DFT results

We ran r2SCAN on an O atom (bonded to 1 In, 1 Ga and 2 Zn; 3.39 Å from the defect) at an O vacancy holding one H (charge +1; as H on metal; the missing O was bonded to 1 In, 1 Ga and 1 Zn; nearest metals Ga at 1.7 Å, Zn at 2.1 Å, In at 2.3 Å, Zn at 2.8 Å and Zn at 3.0 Å) in amorphous InGaZnO4 (remark: such values missed their lab check; a learned potential made the glass) and found that its NQCC C_Q for ¹⁷O is -1.32 MHz and its electric-field-gradient (EFG) asymmetry η is 0.36.
We ran transition-state theory on rev-vdW-DF2//r2SCAN+rVV10 on trimethoxy(phenyl)silane adsorbed on Mo(110) (clean surface) (1.12 nm² of surface per supercell) (remark: this method missed its lab check on desorption; crowded by its periodic images) and found that its k$_{B}$ T² d ln k$_{des}$/dT for molecular desorption at 250 °C is 4.02 eV, its log10 of the molecular desorption rate constant in s⁻¹ at 150 °C is -26.8, its log10 of the molecular desorption rate constant in s⁻¹ at 250 °C is -17.6, its log10 of the molecular desorption rate constant in s⁻¹ at 350 °C is -11.4 and its log10 of the molecular desorption rate constant in s⁻¹ at 450 °C is -7.0.
When the gas-phase dissociation ZrMeF2 → ZrF2 + CH3 is calculated with B2GP-PLYP-D3(BJ)//ωB97X-D3(BJ) (remark: not checked against measurements; a ground state's spin is unsure), the energy required to break the bond at T = 0 K is 3.20 eV.
When initially bare α-Al2O3(0001), after replacing 0.7 O per nm² by 2 F each (1.37 nm² cell) is calculated with HSE06//r2SCAN+rVV10, the ΔE$_{vac}$ vs. the unmodified surface (referenced to the potential deep in the slab) is 0.57 eV.
When the reaction NH2* + PhSH → SPh* + NH3 (PhSH = benzenethiol) on amorphous Si$_{3}$N$_{4}$ with 4.3×10¹⁴ cm⁻² NH$_{2}$ and 4.3×10¹⁴ cm⁻² NH (1.16 nm² supercell, gas pressure 10 Pa) is calculated with transition-state theory on optB88-vdW//r2SCAN+rVV10 (remark: r2SCAN+rVV10 missed its lab check on sticking probabilities; a lower path may exist; its edge-sharing tetrahedra may be unusually reactive; one patch of a glass that a learned potential made; the slab has a lower form), the Arrhenius activation energy of the reaction from the adsorbed state at 250 °C is 1.03 eV, the decadic logarithm of the rate coefficient in s⁻¹ for reaction out of the adsorbed state at 250 °C is 2.1, the log10 of the reverse rate constant in s⁻¹ at 250 °C is 6.1 and the log10 of the reaction probability per surface collision at 250 °C is -7.4.
We ran optB88-vdW//r2SCAN+rVV10 on the reaction SiMe3Cl → SiMe3* + Cl* (SiMe3Cl = chlorotrimethylsilane) on amorphous HfO$_{2}$ surface bearing 6.7 OH groups per nm² (1.19 nm² of surface per supercell) (remark: not checked against measurements; one patch of a glass that a learned potential made) and found that its ΔE$_{rxn}$ (separated reactants → adsorbed products, surface annealed) is -1.52 eV.
We ran r2SCAN+rVV10 on the reaction SiH2I2 → SiHI2* + H* on Cu(111) (clean surface) (0.88 nm² of surface per supercell) (remark: this method missed its lab check on barriers) and found that its saddle-point energy relative to the isolated reactants is -1.25 eV.
We ran rev-vdW-DF2 with spin-orbit coupling on a 5-layer stack of WS2 in AbA BcB CbC AcA CaC stacking (site order: bottom to top, uppercase = anion) (remark: not checked against measurements) and found that its conduction band minimum at 0.53 of the way along Γ–K relative to the top vacuum level is -4.337 eV, its proportion of the conduction-band-edge state localised in layer 1 from the bottom is 1 %, its proportion of the conduction-band-edge state localised in layer 2 from the bottom is 7 %, its proportion of the conduction-band-edge state localised in layer 3 from the bottom is 31 %, its proportion of the conduction-band-edge state localised in layer 4 from the bottom is 50 % and its proportion of the conduction-band-edge state localised in layer 5 from the bottom is 11 %.
When O vacancy near the amorphous SiO$_{2}$/amorphous InGaZnO$_{4}$ interface (6.4 Å into the amorphous InGaZnO4 from interface 1, total charge 0, reaction: the O vacancy + H2 → 2 H on its cations) is calculated with r2SCAN+rVV10 (remark: one path at one site in one model; may include a change elsewhere in the stack; not checked against measurements), the energy at the top of the minimum-energy path relative to the unreacted neutral site and isolated H$_{2}$ is 1.30 eV and the FS energy referenced to the separated reactants, neutral site and gas-phase H$_{2}$ is 0.03 eV.
When Cu$_{2}$Mo$_{3}$Se$_{4}$ (P$\bar{1}$) (r²SCAN geometry, a < b < c setting) is calculated with HSE06, the ρ$_{0λ}$ from the directionally averaged conductivity in the constant-mean-free-path approximation is 106 ×10⁻¹⁶ Ω m².
When the gas-phase reaction AlMe(OMe)2 → Al(OMe)2 + Me is calculated with a collision-limit estimate on PBE0-D3(BJ) (remark: not checked against measurements), the log10 of an upper bound on the high-pressure rate constant in s⁻¹ at 200 °C is -19.6, the log10 of an upper bound on the high-pressure rate constant in s⁻¹ at 300 °C is -13.1 and the log10 of an upper bound on the high-pressure rate constant in s⁻¹ at 400 °C is -8.5.
We ran HSE06 + transition-state theory with a kT/h prefactor on a Si dangling bond (two O neighbors and one Si neighbor) near the interface between SiO$_{2}$ and Si$_{0.75}$Ge$_{0.25}$(110) pseudomorphically strained to Si (1.4 Å into the amorphous SiO2 from interface 1, total charge 0, reaction: Si-H → H in one of that atom's back bonds) (remark: one path at one site in one model; the bonds that change differ from those named; a lower spin state wasn't relaxed; this method missed its lab check) and found that its decadic logarithm of the forward rate constant in 1/s, corrected for zero-point energy, at 125 °C is -21.2, its decadic logarithm of the forward rate constant in 1/s, corrected for zero-point energy, at 400 °C is -7.0, its common logarithm of the zero-point-corrected back-reaction rate in s⁻¹ at 125 °C is 0.7 and its common logarithm of the zero-point-corrected back-reaction rate in s⁻¹ at 400 °C is 5.9.
We ran ωB97M-V//ωB97X-D3(BJ) on AlF⁺ formation from gas-phase AlFI (e⁻ + AlFI → AlF⁺ + I + 2e⁻) (remark: not checked against measurements) and found that its thermochemical threshold at 0 K is 10.97 eV.
We ran HSE06-D3(BJ)//r2SCAN+rVV10 with a ωB97M-V cluster correction on the etch step (*Ge)(*GeH)2GeH + HBr(g) → (*Ge)(*GeH)2GeBr + H2(g) (HBr replacing H) on H-terminated Ge(110) (one H per surface Ge atom) (simulation box with 1.36 nm² in-plane area) (remark: not checked against measurements) and found that its reactant adsorption energy (negative if bound) is -0.15 eV, its reaction energy from separated reactants to separated products is -0.88 eV and its final-state energy relative to the separated reactants (products still adsorbed) is -0.30 eV.
We ran ωB97X-D3(BJ) on the gas-phase reaction Si(CH3)3(N(CH3)2) + Si(O)(OSiH3)2 → Si(CH3)3(OSi(OSiH3)2(N(CH3)2)) (second reactant: a molecular model of a silanone, which is an Si=O; surface modeled: silica) and found that its internuclear separation of the reacting Si–N bond in the first reactant is 1.74 angstrom, its first-reactant Mayer bond order for the Si–N bond that undergoes reaction is 1.07 and its Si Hirshfeld charge (first reactant) is 0.41 e.
When the reaction Ir(acac)* + O* → Ir(CH3C(O)CC(CH3)O)* + OH* on Ir(111) (acac: acetylacetonate) is calculated with harmonic transition-state theory on RPBE//rev-vdW-DF2, the common logarithm of the rate constant of the forward reaction in s⁻¹ per site, at 200 °C and unit coverages is 3.9, the common logarithm of the rate constant of the forward reaction in s⁻¹ per site, at 300 °C and unit coverages is 5.7, the common logarithm of the rate constant of the forward reaction in s⁻¹ per site, at 400 °C and unit coverages is 6.9 and the log10 of the reverse reaction rate per site in s⁻¹ at unit coverages and 300 °C is 8.1.